Computed values

DFT (r2SCAN) gives an O-vacancy center (2 adjacent O exchanged for 2 N) near the interface in model 2 of the all-amorphous SiO$_2$-on-InGaZnO$_4$ heterostructure (at a depth of 2.3 Å in amorphous InGaZnO$_4$ from interface 1) (remark: one site in one model; a metastable level in HSE06; the glass itself may hold the carrier; the defect moves or rebonds away from this site; includes a wider rearrangement of the stack; the same calculation in HSE06 missed its lab check) a +1/0 trap level above the valence band edge of amorphous InGaZnO$_4$ of 0.75 eV.